First-principles data

Compound & Symmetry & Case & Method & Remark & Result \\
\hline
WGeSi & I4mm & neutral W vacancy (next to 5 Ge and 5 Si), 36-atom cell, from the pure elements & BLYP & doubtful: it includes the strain energy of another functional's geometry & defect formation enthalpy ΔHf 1.31 eV \\
CsZn4P2As & P4/mmm & neutral As vacancy, 32-atom cell & MS0 & doubtful: the moment doesn't fit the electron count, so bands are partly filled on this k-mesh & net spin magnetic moment per cell 0.829 Bohr magnetons; largest local magnetic moment (spin contribution) 0.030 Bohr magnetons \\
Au₂Zr & - & film with its surfaces parallel to the (100) planes, ~7 Å thick, outermost Au replaced by Pd & DFT-r2SCAN & - & electronic DOS in a window of about ±0.2 eV centered on the Fermi energy 1.089 states/eV per atom \\
NiPdPtFe & I4̄m2, #119 & (100) surface plane, slab thickness = 7.6 Å & DFT-HSE06 & doubtful: it includes the strain energy of another functional's geometry & surface formation energy 1.74 J m-2 \\